When C on O's site next to Ca on Zr's site in monoclinic ZrO2 (space group P21/c) (charge -1, spin 1/2, on the O site with 3 Zr at a mean 2.09 Å, about C1 symmetry, nucleus: Ca with 6 O at 2.21 to 2.42 Å, part of the defect, 2.99 Å from the atom with the most spin) is calculated with r²SCAN on HSE06 geometries (remark: the isotropic part lacks core polarization), the isotropic ⁴³Ca hyperfine coupling a is 0.87 MHz and the anisotropic ⁴³Ca hyperfine constant b (A∥ = a + 2b) is -0.06 MHz.

We ran HSE06 on C on O's site next to Ca on Hf's site in monoclinic HfO2 (space group P21/c) (charge 0, spin 1, on the O site with 3 Hf at a mean 2.08 Å, about C1 symmetry, nucleus: Ca with 6 O at 2.16 to 2.36 Å and 1 C at 2.42 Å, part of the defect, 2.42 Å from the atom with the most spin) (remark: the isotropic part lacks core polarization) and found that its isotropic ⁴³Ca hyperfine coupling a is 0.20 MHz and its anisotropic ⁴³Ca hyperfine constant b (A∥ = a + 2b) is -1.17 MHz.